Simulation summary

ZnSiO3 (R3c) / DFT-LDA (remark: doubtful: it includes the strain energy of another functional's geometry) / formation energy from the elements -2.48 eV/atom [lab value: ZnSiO3 (phase not stated): formation enthalpy = -1260 kJ/mol (298 K)]
Na2ZnGeCl6 (R3) / DFT (PBEsol) / formation energy from the elements -1.32 eV/atom
AgNiScSn (F$\bar{4}$3m) / r2SCAN meta-GGA / formation energy from the elements -0.36 eV/atom
Ti4AuIn3 (P4/mmm) / optB88-vdW / formation energy from the elements -0.22 eV/atom